At the LDA level, Ba$_4$Bi$_4$InTl$_3$ [Cm, #8] (remark: doubtful: it includes the strain energy of another functional's geometry) shows a ΔE$_f$ of -0.61 eV atom⁻¹.
According to r2SCAN, Cs2ThAu2Te4 [C2/m] (remark: doubtful) has an ε$_∞$ (isotropic average) of 6.286 and a static refractive index n(0) averaged over directions of 2.507.